Simulation summary

Crystal & Symmetry & System & Method & Near-Fermi-level density of states (DOS, window half-width ≈ 0.4 eV) [states/eV per atom] \\
\hline
CaTi4O8 & R-3m & neutral O vacancy (site 2 of 2), 26-atom cell & DFT (PBEsol) & 0.479 \\